## reaction Ir(chd)* + O* → Ir(cyclo[CH$_{2}$CHCHCHCHCH])* + OH* on Ir(100), chd: 1,3-cyclohexadiene
optB88-vdW//rev-vdW-DF2 results
remark: the same calculation in rev-vdW-DF2 missed its lab check
activation barrier from reactants adsorbed at infinite separation: 0.87 eV

## an O vacancy near the interface of amorphous ZrO2 on amorphous Al2O3, 4.1 Å into the amorphous Al2O3 from interface 1, at a site bonded to 3 Al
r2SCAN meta-GGA results
remark: one site in one model; the glass itself may hold the carrier; includes a wider rearrangement of the stack; not converged with the cell's size; the same calculation in HSE06 missed its lab check
+1/0 CTL referenced to the VBM of amorphous ZrO$_{2}$: 3.62 eV

## cerium-doped HfO$_{2}$ in the polar Pca2_1 phase, Ce on 6.25% of cation sites, (001)-oriented film at +3% epitaxial strain, biaxial, one Hf$_{30}$Ce$_{2}$O$_{64}$ special quasirandom structure, uniform switching through the t-phase
r2SCAN+rVV10 results
remark: not checked against measurements; the tetragonal structure is no minimum here, so the path may pass by others
E$_{reversed}$ − E$_{initial}$ (dopants fixed in place): 3.4 meV per formula unit
spontaneous polarisation along c, taken as half the switched charge: 39.4 μC/cm2

## rearranged, otherwise bare β-Si$_{3}$N$_{4}$(0001) slab with H adatoms at an areal density of 2.7 nm⁻², reaction H(g) → H(surface), 1.50 nm^2 surface supercell
HSE06//r2SCAN+rVV10 results
remark: not checked against measurements; its edge-sharing tetrahedra may be unusually reactive
mean reaction energy between zero coverage and this coverage: -3.71 eV

## reaction of SiH(SiH$_{3}$)F-SiH$_{3}$ (a silicon cluster model) with H$_{3}$O⁺ in water that hydrolyzes the Si–Si bond, extra explicit waters: 3, etchant: 1 M, mechanism: associative
LC-ωPBE-D3(BJ)/SMD//B3LYP-D4 results
remark: this method missed its lab check; probably too high, as the hydronium must stay beside the bond
overall free-energy barrier ΔG‡ (25 °C, largest climb from the reactants or any earlier minimum): 167.7 kJ/mol
per-bond log10 TST rate (rate in s⁻¹) for 1 M etchant at T = 25 °C: -16.6

## clean Cu(111) surface, C atom (bonded to 3 H and C; C-C 1.52 Å; one of 2 alike) of intact adsorbed Ti(OiPr)4, coverage 0.67 × 10¹⁴ cm⁻²
RPBE ΔSCF on r2SCAN+rVV10 geometries results
remark: its lab check passed, but had no case like this; the hole is probably overscreened in this small cell; a charge-transfer final state, so the main line may lie higher
C 1s binding energy (referenced to the Fermi level, calibrated to one measured line): 286.34 eV

## a-InGaZnO (In:Ga:Zn = 1:4:1), O atom (bonded to 1 In, 1 Ga and 1 Zn; 2.75 Å from the defect) at an O vacancy holding one H (charge -1; as H on metal; the missing O was bonded to 1 In, 1 Ga and 2 Zn; nearest metals Zn at 1.9 Å, Zn at 2.0 Å, Ga at 2.2 Å, In at 2.2 Å and Ga at 3.4 Å)
r2SCAN meta-GGA results
remark: such values missed their lab check; a learned potential made the glass; metals trap two of the electrons, and in HSE06 such forms are almost never as stable as charge +1; includes a lasting rearrangement of the glass
nuclear quadrupole coupling constant C_Q of ¹⁷O: 4.43 MHz
electric field gradient asymmetry parameter: 0.42

## a-InGaZnO (In:Ga:Zn = 1:3:6), O atom (bonded to 1 In and 2 Ga; 3.50 Å from the defect) at an O vacancy holding one H (charge -1; as H on metal; the missing O was bonded to 4 Zn; nearest metals Zn at 1.6 Å, Zn at 1.8 Å, Zn at 1.8 Å, Zn at 2.3 Å and Zn at 3.1 Å)
HSE06 on r2SCAN geometries results
remark: such values missed their lab check; a learned potential made the glass; metals trap two of the electrons, and in HSE06 such forms are almost never as stable as charge +1
nuclear quadrupole coupling constant C_Q of ¹⁷O: 5.87 MHz

## third transition state in the aqueous cleavage of the Si-N bond of Si(NH2)2-NH in the ring Si(NH2)2NH(SiH2NH)3 (a cluster model of silicon nitride) by acid hydrolysis with H3O⁺, 3 further explicit waters, etchant at 1 mol/L, associative path; at this point: 2 H transfers
ωB97M-V/SMD//B3LYP-D4 results
Wiberg bond order between the central Si and the leaving N: 0.72
central Si atomic charge (IAO): 1.71 e
leaving-nitrogen IAO charge: -1.17 e

## bare Pnma-NiSi(010) (shortest cell edge along b), Cl atom (bonded to Si of the surface) of reacted WCl5 (split into Cl4W (on Ni and Si) and Cl (on Si)), coverage 0.89 × 10¹⁴ cm⁻²
RPBE ΔSCF on r2SCAN+rVV10 geometries results
remark: its lab check passed, but had no case like this; the thin slab distorts; the surface is metastable, as it has a lower form; other products may be lower
Cl 2p3/2 binding energy (referenced to the Fermi level, calibrated to one measured line): 198.55 eV

## YAG (Y$_{3}$Al$_{5}$O$_{12}$) (Ia$\bar{3}$d), Cu incorporated on the Al sublattice, 16a site, CN = 6 (O), d$_{avg}$ = 1.92 Å
r2SCAN meta-GGA results
copper Bader net charge at a total defect charge of +2: 1.59 e
copper Bader net charge at a total defect charge of +1: 1.56 e
copper Bader net charge at a total defect charge of 0: 1.52 e
copper Bader net charge at a total defect charge of -1: 1.26 e
copper Bader net charge at a total defect charge of -2: 0.76 e

## Mo(N(CH$_{3}$)$_{2}$)4 adsorbed on the Mo(321) surface carrying 5.4 preadsorbed Al atoms per nm², cell cross-section 1.67 nm^2
optB88-vdW//rev-vdW-DF2 results
remark: the same calculation in rev-vdW-DF2 missed its lab check on clean surfaces; an adsorbed state may be short-lived; the clean surface was searched harder than the layer
change in adsorption energy relative to the clean surface (positive = weaker binding): 1.51 eV

## one Pb atom on free-standing monolayer InSe with one Se vacancy in the upper face
HSE06+rVV10 on r2SCAN+rVV10 geometries results
remark: the same calculation in r2SCAN+rVV10 missed its lab check
−ΔE$_{ads}$ at the most stable site, relative to the free atom: 2.59 eV
energy at the penetration transition state, referenced to the free atom: -0.99 eV
ΔE at the most stable site, relative to an adatom on the defect-free sheet: -1.34 eV
energy relative to an adatom on the pristine sheet at the transition state for passing through: 0.26 eV

## monoclinic HfO2 (P21/c), F on O's site next to Sn on Hf's site, charge 0, spin 1/2, on the O site with 3 Hf at a mean 2.08 Å, about C1 symmetry, nucleus: Sn with 5 O at 2.05 to 2.32 Å and 1 F at 2.34 Å, part of the defect and with the most spin
r2SCAN on HSE06 geometries results
remark: this charge is never the stable one
∫(ρ↑ − ρ↓) dV over the atom's Voronoi cell: 0.406 electrons

## hydroxylated wurtzite ZnO(10$\bar{1}$0) with 3.0 terminal OH, 3.0 bridging OH and 3.0 H$_{2}$O per nm², reaction O-H* + SiCl4 → O-SiCl3* + HCl (first ligand exchange), periodic surface cell, 1.34 nm²
rev-vdW-DF2//r2SCAN+rVV10 results
remark: not checked against measurements
reactant adsorption energy (negative if bound): -0.50 eV
reaction energy ΔE, separated reactants → separated products, at the most favorable site found: -0.64 eV
pre-desorption reaction energy, from separated reactants to adsorbed products: 0.08 eV

## (001)-oriented monoclinic ZrO$_{2}$ after surface hydroxylation (7.5 × 10¹⁴ OH/cm² in bridging sites), surface Zr atom (bonded to 6 O, and to N of the adsorbate; 1.0 Å below the adsorbate-free surface's top heavy atom) beside the adsorbed product of the step O-H* + O-Hf(NEtMe)3* → (O)2Hf(NEtMe)2* + HNEtMe (earlier: Hf(NEtMe)4 binds at O-H and loses NEtMe as HNEtMe), coverage 0.93 × 10¹⁴ cm⁻²
r2SCAN on r2SCAN+rVV10 geometries results
remark: the product may have lower forms
Zr Bader charge (ground state): 2.64 e
Bader atomic charge q(Zr) in the core-hole final state, hole charge counted: 2.67 e